Computed values

- two H trapped at one O vacancy in amorphous In–Zn–O with an In:Zn cation ratio of 1:2, site-averaged, Fermi level at the conduction band minimum (n-type limit), ½O$_{2}$ and ½H$_{2}$ references: hybrid DFT (HSE06) (remark: a learned potential made the glass; not checked against measurements) formation energy at charge +2 1.89 eV, formation energy at charge 0 3.42 eV
- the aqueous half-reaction [SnF4(H2O)2] + 2 e⁻ ⇌ [SnF4]²⁻ + 2 H2O: ωB97M-V/SMD//B3LYP-D4 with 12 explicit outer waters (remark: the method's mean absolute error on like measurements is 0.19 V) standard-state reduction potential referenced to SHE -0.14 V
- amorphous Al$_{2}$O$_{3}$ surface with an F coverage of 7.2 nm⁻², ligand transfer F* + SiHCl(CH3)2 → Cl* + SiHF(CH3)2, which hands Cl to a top Al atom (originally bonded to 2 O and 2 F), 1.11 nm^2 surface supercell: transition-state theory on ωB97M-V//r²SCAN+rVV10 (remark: r2SCAN+rVV10 missed its lab check on barriers; one patch of a glass that a learned potential made; the barrier may be largely the molecule's release from another site; the surface is metastable, as it has a lower form) log10 of the pseudo-first-order rate constant in s⁻¹ per free site, from the gas at 1 Torr and 150 °C -1.7, log10 of the pseudo-first-order rate constant in s⁻¹ per free site, from the gas at 1 Torr and 250 °C -1.3, log10 of the pseudo-first-order rate constant in s⁻¹ per free site, from the gas at 1 Torr and 350 °C -1.1, log10 k$_{ads}$→TS (s⁻¹) at 150 °C, adsorbed state as reactant 0.9, log10 k$_{ads}$→TS (s⁻¹) at 250 °C, adsorbed state as reactant 3.0, log10 k$_{ads}$→TS (s⁻¹) at 350 °C, adsorbed state as reactant 4.5
- Ga–O cleavage of [Ga(OH)$_{3}$-OSi(OH)$_{3}$]⁻(aq) by HF$_{2}$⁻(aq) (Ga silicate cluster model), 3 extra explicit H2O, [etchant] = 1 M, incoming ligand coordinates to the metal first: LC-ωPBE-D3(BJ)/SMD//B3LYP-D4 (remark: this method missed its lab check; continuum solvation is poor at so high a charge; the metal has fewer neighbors than in many solids, so may react far more easily than its film; the metal may hold too few waters; ωB97M-V's barriers on metals are below measured ones; forms with a further bridge, which can be much lower, were left out) largest free energy barrier at 25 °C measured from the reactants or any preceding minimum 44.9 kJ/mol, log10 of the Eyring rate constant per bond (s⁻¹) at 25 °C and 1 M etchant 4.9
- aqueous [Al(C6H4O2)(OH)(H2O)3], octahedral, singlet, ligand bound by 2 phenolic O; ligand, in any protonation state: catecholate: B3LYP-D4/C-PCM with 12 explicit outer waters mean bond length from Al to the ligand's phenolic O 1.901 Å, average Al–OH bond length 1.827 angstrom, average aluminum–water bond length 1.954 angstrom, H-bond count with outer waters (solute as donor) 6, number of solute–outer water hydrogen bonds with the solute as acceptor 6
- the reaction TiI4* + SiI3* → TiI3* + SiI4* on Si-terminated TiSi(210) (axes b < c < a): rev-vdW-DF2 (remark: this method missed its lab check; an adsorbate has partly split; close to its periodic image, so may depend on the cell's size; a lower path, on which other bonds change too, may exist; a much lower path may exist) E$_{act}$ vs. separately adsorbed reactants 2.49 eV
- non-crystalline In–Ga–Zn oxide with [In]:[Ga]:[Zn] = 5:1:6, In atom (bonded to 6 O; 3.51 Å from the defect) at an O vacancy holding two H (charge 0; as two H on metals; the missing O was bonded to 1 In, 1 Ga and 1 Zn; nearest metals Zn at 1.9 Å, Ga at 1.9 Å, In at 2.3 Å, Zn at 3.4 Å and Zn at 3.5 Å): LAK on r²SCAN geometries (remark: such values missed their lab check, which had only other elements; a learned potential made the glass) quadrupole coupling constant C_Q of ¹¹⁵In 232 MHz
- reaction cod* → cyclo[CH2CH2CHCHCH2CHCHCH]* + H* on Al-terminated θ-CuAl2(001), cod: 1,5-cyclooctadiene: rev-vdW-DF2 (remark: not checked against measurements) reaction energy at infinite separation of the adsorbed species 0.14 eV
- monoclinic zirconia [P2$_{1}$/c, no. 14], rhenium incorporated on the zirconium sublattice (ReZr), M$_{tot}$ = 1 μ_B at q = -2, M$_{tot}$ = 0 μ_B at q = -3: HISS (remark: one charge is never the lowest (negative U); the spin is unsure; one vibration describes it poorly; such barriers missed their lab check, and real ones can be far lower) classical activation energy for electron capture at charge -2, from the CC diagram 0.34 eV, Marcus barrier for electron capture in charge state -2 0.12 eV
- amorphous SiO$_{2}$ with 4.1 OH groups/nm², C atom (in C3H7ClSi; bonded to 2 H and 2 C) of the adsorbed product of the step O-H* + O-Si(nPr)Cl2* → (O)2Si(nPr)Cl* + HCl (earlier: Si(nPr)Cl3 binds at O-H and loses Cl as HCl), coverage 0.69 × 10¹⁴ cm⁻²: HSE06 ΔSCF on r²SCAN+rVV10 geometries (remark: its lab check passed, but had no case like this; one small patch, and a learned potential made the glass; the surface is metastable, as it has a lower form; the product may have lower forms) E$_{B}$(C 1s) (adsorbate-free surface E$_{vac}$ = 0, calibrated to one experimental line) 290.53 eV
- amorphous In-Ga-Zn oxide (In:Ga:Zn = 3:1:1), In atom (bonded to 5 O; to 6 O without the defect; 2.63 Å from the defect) at interstitial H (charge +1; as a hydroxyl; nearest metals Ga at 2.6 Å, In at 2.6 Å, In at 2.6 Å, In at 3.0 Å and Zn at 3.2 Å): LAK on r²SCAN geometries (remark: such values missed their lab check, which had only other elements; a learned potential made the glass) quadrupole coupling constant C_Q of ¹¹⁵In -268 MHz
- Ta [Im-3m], Cd on Ta's site at the coherent twin boundary on (112), after sliding sideways from the ideal structure: DFT (r2SCAN) (remark: not checked against measurements) E$_{seg}$ at the site nearest the fault plane, negative for binding -0.006 eV
- single Li atom on free-standing ML 1H-WSe$_{2}$ with a pair of nearest-neighbour vacant Se columns: HSE06+rVV10 on r²SCAN+rVV10 geometries (remark: the same calculation in r2SCAN+rVV10 missed its lab check) binding energy at the most stable site, relative to the free atom (positive = bound) 2.77 eV, saddle-point energy for passing through, measured from the free-atom limit -1.51 eV, energy at the most stable site relative to an adatom on the pristine sheet -1.59 eV, ΔE$_{TS}$ for passing through the sheet (ref. adatom on pristine sheet) -0.33 eV
- NO/NiSi(111), Ni/Si-terminated surface, cell cross-section 1.16 nm^2: r²SCAN+rVV10//rev-vdW-DF2 (remark: not checked against measurements; may be too high, as it was run without spin) mean energy of adsorption per adsorbed species at 0.9 nm⁻² (more negative = stronger binding, zero = unbound) -2.98 eV
- interstitial B at the coincidence interface of NiAl(110) with bcc Ta(110), A = 0.70 nm² per solute, coincidence lattice of 2:3 surface meshes, azimuthal rotation 0°, Ta strained by 0.1% and 0.1%: DFT (r2SCAN) (remark: not checked against measurements; an idealized interface, with no sites tried inside the Ta) segregation energy of the most favorable segregation site, with respect to an interstitial site in bulk NiAl (negative for binding) -4.14 eV
- gas-phase decomposition of the WCl$_{5}$(OH)⁻ anion to OH⁻ and neutral WCl$_{5}$: ωB97M-V//ωB97X-D3(BJ) (remark: not checked against measurements; far from the other functionals) dissociation energy (T = 0 K) 5.18 eV
- low-density amorphous InGaZnO$_{4}$ (4.75 g/cm³), O atom (bonded to 1 In, 1 Ga and 2 Zn at 1.92 to 2.14 Å), defect-free, melt-quenched sample 7: r²SCAN with semicore states (remark: such values missed their lab check; a learned potential made the glass) NQCC C_Q for ¹⁷O -2.19 MHz
- amorphous In-Ga-Zn oxide (In:Ga:Zn = 1:1:4), Zn atom (bonded to 4 O; 3.83 Å from the defect) at interstitial H (charge -1; as a hydroxyl; nearest metals Zn at 2.4 Å, Zn at 2.5 Å, Ga at 2.5 Å, Ga at 2.8 Å and In at 3.2 Å): LAK on r²SCAN geometries (remark: such values missed their lab check; a learned potential made the glass; it may ionize in a larger cell; metals trap two of the electrons, and in HSE06 such forms are almost never as stable as charge +1; includes a lasting rearrangement of the glass; the sign means little, as η is near 1) ⁶⁷Zn quadrupolar coupling constant C_Q 24.5 MHz
- the gas-phase abstraction MoF5 + H → MoF4 + HF: ωB97X-D3(BJ) Hirshfeld stockholder charge on the first product's molybdenum atom 1.01 e, new H–F bond length in the second product 0.93 angstrom, MBO of the newly formed H–F bond in product 2 0.97
- decomposition of surface-bound SiH$_{3}$SiH$_{2}$SiH$_{2}$ to surface-bound SiH$_{3}$SiH$_{2}$ and SiH$_{2}$ on silicon-terminated TaSi$_{2}$(10-12): harmonic transition-state theory on rev-vdW-DF2 (remark: this method missed its lab check on barriers) log10 of the forward rate constant in s⁻¹ at 200 °C 7.5, log10 of the forward rate constant in s⁻¹ at 300 °C 8.5, log10 of the forward rate constant in s⁻¹ at 400 °C 9.2, log10 of the backward rate constant in site⁻¹ s⁻¹ at 300 °C and unit coverages 2.7
- m-HfO$_{2}$ (P21/c), +3% biaxial strain relative to the polar phase's (001) plane, lowest-energy orientation for this phase: DFT (LDA) (remark: not checked against measurements) shortest axis of the pseudocubic unit cell 5.030 angstrom, intermediate pseudocubic lattice parameter 5.127 angstrom, longest pseudocubic axis 5.338 angstrom
- Rh(CH2CHCH2)3 adsorbed on Rh(111) precovered with 3.2 CH2CHCH2 per nm², 1.57 nm² cell: rev-vdW-DF2 (remark: this method missed its lab check on clean surfaces; it may split as it lands; it binds differently on the clean surface) change in E$_{ads}$ with respect to the pristine surface (positive = less strongly bound) 0.85 eV
- a parallel bilayer of SnS2 in AbC AbC stacking, sites lettered from the bottom, anions in capitals: rev-vdW-DF2 (remark: not checked against measurements) vacuum-aligned VBM (upper-side vacuum) -6.901 eV, vacuum-aligned CBM (top-side vacuum reference) -5.493 eV
- initially bare Al(110), after adsorbing 26.7 F per nm², 0.90 nm² cell: r²SCAN+rVV10 (remark: a rebuilt layer, which a real surface needn't reach) number of cleaved back bonds in the supercell 41